Computed values

Crystal, Symmetry, System, Functional, Result
cubic potassium niobate, -, +3% uniaxial strain along [001], HSE06+BSE, median energy of optical transitions 5.102 eV
Cu2F4O2Ru, C2/m, on the lattice of RuAg2O2F4, DFT (PBEsol), median energy of optical transitions 1.210 eV
HfO10V2W, P4, at 10 GPa, MS-PBEl, median energy of optical transitions 5.869 eV
Ca2BiSbO6, R-3, -, r2SCAN meta-GGA, median energy of optical transitions 7.396 eV
In3Al2P3Sb2, Imm2, -, DFT (PBEsol), median energy of optical transitions 3.657 eV
Au4Br8CdHg, Amm2, -, MN15-L, median energy of optical transitions 6.495 eV
2H-WSe2, P63/mmc, +1.12% shear strain between [1-100] and [11-20], HSE06+BSE, median energy of optical transitions 3.912 eV
AgYS2O8, C2/m, -, DFT (PBEsol), median energy of optical transitions 10.32 eV
AuCs5O2Te, P4/mmm, -, LAK, median energy of optical transitions 5.809 eV
CuGaOS, P21/c, -, DFT (PBEsol), median energy of optical transitions 3.882 eV
4H-zinc sulphide, -, -, G0W0+BSE, median energy of optical transitions 6.236 eV
MgSiO3 post-perovskite, Cmcm, -1% biaxial strain in the (001) plane, SCAN+rVV10, median energy of optical transitions 14.62 eV
perovskite yttrium scandate, -, -, SCAN, median energy of optical transitions 8.855 eV
Cd2HgMgS4, I-42m, -, rMS-RPBEl, median energy of optical transitions 5.882 eV
4H-tin disulfide, -, "+2% uniaxial strain along [11-20], other dimensions held", mTASK, median energy of optical transitions 7.209 eV
B3Ca5FO9, Cm, +2.25% shear strain between [100] and [010], r2SCAN meta-GGA, median energy of optical transitions 11.09 eV; ΔE vs. the undeformed cell 1.062 meV/atom; shear component of the stress tensor 1.195 GPa
copper zinc germanium sulfide, Ama2, -, r2SCAN meta-GGA, median energy of optical transitions 4.928 eV
Br6K2LiSc, I4/m, -, DFT (PBEsol), median energy of optical transitions 7.483 eV
AsO6SbSr, P312, +4.5% shear strain between [1-100] and [0001], SCAN, median energy of optical transitions 10.52 eV
Al6As3In2Sb5, P3m1, -1.5% biaxial strain in the (0001) plane, r2SCAN+rVV10, median energy of optical transitions 4.079 eV; ΔE vs. the undeformed cell 5.288 meV/atom; average in-plane stress (tensile positive) -2.051 GPa
Ge2TeS3, C2, "+1% uniaxial strain along [010], other dimensions held", r2SCAN meta-GGA, median energy of optical transitions 5.212 eV; ΔE vs. the undeformed cell 0.260 meV/atom; longitudinal stress in uniaxial tension (+) or compression (−) 0.417 GPa
Cl6PtRa, R-3m, "+1.5% biaxial strain in the (0001) plane, other dimensions held", LAK, median energy of optical transitions 7.587 eV
F4O2Rb2Te, I4/m, -2.25% uniaxial strain along [100], r2SCAN meta-GGA, median energy of optical transitions 12.84 eV
Ge3Si4Sn, Cmm2, -, DFT (PBEsol), median energy of optical transitions 3.095 eV
Pb3Cl2Br4, P-3m1, on the lattice of Sn3Cl2Br4, DFT-LDA, median energy of optical transitions 5.234 eV
beta-lead(II) oxide, Pbcm, -1% uniaxial strain along [010], rev-vdW-DF2, median energy of optical transitions 4.636 eV; ΔE vs. the undeformed cell 0.310 meV/atom; longitudinal stress in uniaxial tension (+) or compression (−) -0.301 GPa
lead orthogermanate, I4/mmm, on the lattice of Ca2GeO4, MS0, median energy of optical transitions 6.583 eV
zinc metavanadate, C2, -, r2SCAN meta-GGA, median energy of optical transitions 5.873 eV
Kr, Fm-3m, -, r2SCAN+D3(BJ), median energy of optical transitions 13.57 eV
HfPtS8Sn2, P3m1, "+3.6% biaxial strain in the (0001) plane, other dimensions held", TM, median energy of optical transitions 4.183 eV
GeSi, P-4m2, "+1.5% biaxial strain in the (100) plane, other dimensions held", DFT (PBEsol), median energy of optical transitions 3.365 eV; ΔE vs. the undeformed cell 5.909 meV/atom; average in-plane stress (tensile positive) 2.870 GPa
Br3Cl4Cs4ISr2, Amm2, -, r2SCAN meta-GGA, median energy of optical transitions 9.666 eV